First-principles data

| Crystal | Symmetry | System | Method | Result |
|---|---|---|---|---|
| Cs2PbCl2Br2 | I4/mmm | (100)-oriented surface, 5.6 Å film | DFT-PBEsol | electron affinity χ 2.12 eV |
| Mg2RuH6 | Fm-3m | (111)-oriented surface, 3.8 Å film | SCAN | electron affinity χ 1.65 eV |
| polonium | R-3m | (10-10)-oriented surface, 6.9 Å film | TASK | DOS within ~0.2 eV of EF 0.387 states/eV per atom |
| TiNbMo2 | F-43m | - | DFT (LDA) | DOS within ~0.4 eV of EF 1.136 states/eV per atom |